[hybrid DFT (HSE06)] wz-ZnS with a cation-site Ca concentration of 16.7%, 0 GPa, Zn40Ca8S48 quasirandom supercell, single configuration (remark: not checked against measurements): static relative permittivity ε_r normal to c at constant strain = 8.18, ε_33^S (static) = 9.15, electronic dielectric constant in the basal plane = 4.81, high-frequency dielectric constant parallel to the c axis = 4.88
[DFT-LDA] wz-AlN with a cation-site Dy concentration of 4.17%, 0 GPa, Al46Dy2N48 quasirandom supercell, single configuration: static relative permittivity ε_r normal to c at constant strain = 8.42, ε_33^S (static) = 10.00
[DFT (r2SCAN)] wurtzite AlN with La on 25% of the cation sites, with the dopants confined to every second basal plane, stress-free, Al36La12N48 cell: static relative permittivity ε_r normal to c at constant strain = 13.53, ε_33^S (static) = 12.80
[r²SCAN+rVV10] Mg and Hf co-doped wurtzite AlN (16.7% and 16.7% of cation sites, respectively), 0 GPa, Al32Mg8Hf8N48 quasirandom supercell, single configuration: static relative permittivity ε_r normal to c at constant strain = 8.90, ε_33^S (static) = 11.94
[DFT-LDA] Sr and Si co-doped wurtzite AlN (4.17% and 4.17% of cation sites, respectively), 0 GPa, Al44Sr2Si2N48 quasirandom supercell, single configuration: static relative permittivity ε_r normal to c at constant strain = 8.52, ε_33^S (static) = 10.66
[r²SCAN+rVV10] wurtzite AlN with O on 6.25% of the anion sites and compensating vacancies on 2.08% of the cation sites, (0001) film at +2% biaxial strain, Al47N45O3 cell (remark: not checked against measurements): static relative permittivity ε_r normal to c at constant strain = 7.88, ε_33^S (static) = 9.76
[DFT (PBEsol)] Be and Si co-doped wurtzite AlN (8.33% and 8.33% of cation sites, respectively), 0 GPa, Al40Be4Si4N48 quasirandom supercell, single configuration: static relative permittivity ε_r normal to c at constant strain = 8.64, ε_33^S (static) = 10.37
[DFT (r2SCAN)] Mg and Sn co-doped wurtzite AlN (12.5% and 12.5% of cation sites, respectively), 0 GPa, Al36Mg6Sn6N48 quasirandom supercell, single configuration: static relative permittivity ε_r normal to c at constant strain = 8.50, ε_33^S (static) = 10.18
[DFT (PBEsol)] wz-Al0.83Sc0.17N with a cation-site Y concentration of 8.33%, 0 GPa, Al36Sc8Y4N48 quasirandom supercell, single configuration: static relative permittivity ε_r normal to c at constant strain = 9.81, ε_33^S (static) = 12.99
[DFT (PBEsol)] wurtzite AlN with Be on 12.5% of the cation sites and Ge on 12.5% of the cation sites, stress-free, one quasi-random Al36Be6Ge6N48 cell: static relative permittivity ε_r normal to c at constant strain = 9.05, ε_33^S (static) = 10.60
[DFT (r2SCAN)] wurtzite AlN with Mg on 25% of the cation sites and Ta on 12.5% of the cation sites, (0001) film at -3% biaxial strain, one quasi-random Al30Mg12Ta6N48 cell (remark: not checked against measurements): static relative permittivity ε_r normal to c at constant strain = 8.61, ε_33^S (static) = 10.31
[DFT (PBEsol)] wz-GaN with a cation-site La concentration of 16.7%, (0001)-oriented film at -1% biaxial strain, single Ga40La8N48 special quasirandom structure (remark: not checked against measurements): static relative permittivity ε_r normal to c at constant strain = 13.24, ε_33^S (static) = 15.20
[DFT (PBEsol)] wz-ZnO with a cation-site Cd concentration of 25%, (0001)-oriented film at +2% biaxial strain, single Zn36Cd12O48 special quasirandom structure (remark: not checked against measurements; the gap is narrow, which makes responses unsure): static relative permittivity ε_r normal to c at constant strain = 12.27, ε_33^S (static) = 13.06
[DFT (PBEsol)] wz-GaN with a cation-site B concentration of 16.7%, (0001)-oriented film at 0% biaxial strain, single Ga40B8N48 special quasirandom structure (remark: not checked against measurements): static relative permittivity ε_r normal to c at constant strain = 10.34, ε_33^S (static) = 12.88
[DFT (r2SCAN)] wurtzite-type ZnO with magnesium on 25% of the cation sites, filling adjoining basal planes sequentially, relaxed lattice, Zn36Mg12O48 simulation cell (remark: not checked against measurements): static relative permittivity ε_r normal to c at constant strain = 7.85, ε_33^S (static) = 8.42
[DFT-LDA] Sr and Ti co-doped wurtzite GaN (4.17% and 4.17% of cation sites, respectively), 0 GPa, Ga44Sr2Ti2N48 quasirandom supercell, single configuration (remark: not checked against measurements): static relative permittivity ε_r normal to c at constant strain = 10.46, ε_33^S (static) = 11.74
[DFT-LDA] Li and Ga co-doped wurtzite ZnO (25% and 25% of cation sites, respectively), 0 GPa, Zn24Li12Ga12O48 quasirandom supercell, single configuration (remark: not checked against measurements): static relative permittivity ε_r normal to c at constant strain = 9.13, ε_33^S (static) = 9.74
[DFT-LDA] wz-GaN with a cation-site Sc concentration of 8.33%, (0001)-oriented film at -2% biaxial strain, single Ga44Sc4N48 special quasirandom structure (remark: not checked against measurements): static relative permittivity ε_r normal to c at constant strain = 9.62, ε_33^S (static) = 10.87
[DFT (r2SCAN)] wz-AlN with a cation-site Fe concentration of 16.7%, 0 GPa, Al40Fe8N48 quasirandom supercell, single configuration (remark: an electronic state is unsure): static relative permittivity ε_r normal to c at constant strain = 8.81, ε_33^S (static) = 10.43
[DFT (r2SCAN)] wz-GaN with a cation-site Gd concentration of 33.3%, (0001)-oriented film at 0% biaxial strain, single Ga32Gd16N48 special quasirandom structure (remark: not checked against measurements): static relative permittivity ε_r normal to c at constant strain = 12.04, ε_33^S (static) = 15.15
[DFT-LDA] wz-AlN with a cation-site B concentration of 8.33%, (0001)-oriented film at 0% biaxial strain, single Al44B4N48 special quasirandom structure (remark: not checked against measurements): static relative permittivity ε_r normal to c at constant strain = 8.36, ε_33^S (static) = 9.89
[DFT (r2SCAN)] Zn and Ta co-doped wurtzite AlN (4.17% and 2.08% of cation sites, respectively), 0 GPa, Al45Zn2TaN48 quasirandom supercell, single configuration: static relative permittivity ε_r normal to c at constant strain = 8.11, ε_33^S (static) = 9.71
[DFT (r2SCAN)] wurtzite AlN with substitutional Mg (4.17% of cations) and substitutional O (4.17% of anions), 0 GPa, Al46Mg2N46O2 quasirandom supercell, single configuration: static relative permittivity ε_r normal to c at constant strain = 7.73, ε_33^S (static) = 9.23
[DFT (PBEsol)] wz-Ga0.75Sc0.25N with a cation-site In concentration of 8.33%, 0 GPa, Ga32Sc12In4N48 quasirandom supercell, single configuration (remark: not checked against measurements): static relative permittivity ε_r normal to c at constant strain = 11.19, ε_33^S (static) = 13.44